Computed values

AgPb₂ClBr₄(100) surface (space group C2/m), 11.9 Å film by PBEsol+D3(BJ) → electron affinity (EA) 4.46 eV
InGa4AlSb6 (space group Pm), Sn substituting for Al, 1 in 4 by HSE06 (remark: doubtful: it includes the strain energy of another functional's geometry) → ΔE_sub 1.09 eV